Q: What does r2SCAN+D3(BJ) give for triclinic C<sub>8</sub>H<sub>9</sub>NSe in P-1, #2 (at 1 GPa)?
A: The lattice constant a is 6.129 Å, the lattice constant b is 7.914 Å, the lattice constant c is 8.069 Å, the density is 1.831 g/cm³, the mean distance to the nearest neighbour is 1.149 Å and the shortest distance from C to its first shell of neighbours is 1.081 Å.

Q: What does RPA@r2SCAN give for NbWB2 in P-1?
A: The energy relative to the Amm2 order is 1.716 meV/atom.

Task: estimate the DFT (PBEsol) result for tetragonal Ga<sub>2</sub>Mn<sub>5</sub>Ge in I-4m2, #119 (+1% biaxial strain in the (001) plane) (remark: not the ground state).
Answer: density of states within about 0.4 eV of the Fermi level 1.046 states/eV per atom, largest spin moment on one atom 2.504 μB, energy relative to the unstrained cell 0.532 meV/atom and mean in-plane stress, positive in tension 0.556 GPa

Task: estimate the DFT (r2SCAN) result for HfIr7 in Fm-3m.
Answer: density 21.40 g/cm³, mean distance to the nearest neighbour 2.755 Å, lattice constant a 7.791 Å and mean distance from the Hf site to its 12 nearest neighbours 2.755 Å

Q: What does WC give for cubic AlCr<sub>3</sub> in Pm-3n, #223?
A: The density of states within about 0.2 eV of the Fermi level is 0.704 states/eV per atom.

Task: estimate the vdW-DF-cx result for VRuPd2 in P4/mmm.
Answer: calculated band gap 0.0 eV

Q: What does MS0 give for tetragonal Au<sub>6</sub>PtIn in I4/mmm, #139?
A: The formation energy is -0.1 eV/atom.

Task: estimate the DFT (PBEsol) result for cubic Ti<sub>3</sub>Si in Fm-3m, #225.
Answer: net magnetic moment 0.3 μB/atom